An O atom (bonded to 1 In and 3 Zn at 1.95 to 2.11 Å) in amorphous In-Ga-Zn oxide (In:Ga:Zn = 1:1:2) (defect-free, quenched sample 4) was studied in r2SCAN meta-GGA (remark: such values missed their lab check; a learned potential made the glass), where its nuclear quadrupole coupling constant C_Q of ¹⁷O equals -2.79 MHz and its electric-field-gradient (EFG) asymmetry η equals 0.27.